Simulation summary

(110)-oriented PtIn$_2$ surface (Fm$\bar{3}$m), thickness t = 6.8 Å / GGA-PBEsol / WF: 4.45 eV
Ru2FeSi (Fm-3m), (110) surface, 8.3 Å film / r2SCAN meta-GGA / WF: 4.66 eV
(010)-oriented Ag$_2$Cd surface (Immm), thickness t = 8.3 Å / GGA-PBE / WF: 4.10 eV
(010)-oriented CrB-type ZrNi surface, thickness t = 4.9 Å / DFT-LDA / WF: 3.73 eV
CuTiGe (Cmcm), (100) surface, 3.8 Å film / GGA-PBEsol / WF: 4.01 eV
SnCu, (10$\bar{1}$0)-oriented film, thickness of about 7 Å, with substitution of the outermost Sn by Au / GGA-PBE / WF: 4.95 eV
lautite (CuAsS) (Pnma), (001) surface, 10.7 Å film / r2SCAN meta-GGA / WF: 4.99 eV
NiCuAl (Cm), (010) surface, 8.2 Å film / r2SCAN meta-GGA / WF: 4.27 eV
(010)-oriented HfTi$_2$N$_3$ surface (C2/c), thickness t = 13.8 Å / GGA-PBEsol / WF: 3.11 eV
(100)-oriented TiCuAl$_2$ surface (Pmn2$_1$), thickness t = 4.1 Å / DFT-LDA / WF: 4.48 eV
TiNbSiGe (Cm), (010) surface, 5.4 Å film / r2SCAN meta-GGA / WF: 4.18 eV
W3Mo2, (100) film, about 13 Å thick ({211} on the underlying cubic axes), with Ru for the outermost W / r²SCAN+rVV10 / WF: 4.66 eV